Compound; System; Theory; Electron affinity [eV]
BiAsSeTe2; sheet; HSE06; 4.37